First-principles data

formula, space group, system, method, remark, formation enthalpy [eV atom⁻¹], experiment
AuCu3-type NdPt₃, -, -, MACE-MPA-0 (machine-learned potential), -, -0.87, -
Pb₂ZrTiO₆, "Amm2, #38", -, GGA-PBE, -, -2.39, -
LiAg₃, "P6₃/mmc, #194", -, PET-MAD-S 1.6 (machine-learned potential), -, -0.11, -
NiAs-type VP, "P6₃/mmc, #194", -, GGA-PBEsol, -, -0.91, formation enthalpy -255.2 kJ/mol (298 K)
Al₂InB₃Sb₃As₃, "Cm, #8", -, AM05, doubtful: it includes the strain energy of another functional's geometry, 0.33, -
BiSbSTe2, R3m, "sheet, 1 layer", PET-OMat-S+D3(BJ) (machine-learned potential), -, -0.20, -
Li₃TlTe₃, "Pm-3m, #221", -, revPBE, -, -0.51, -
Mg2SiGeO6, R3, -, MACE-MPA-0 (machine-learned potential), -, -2.57, -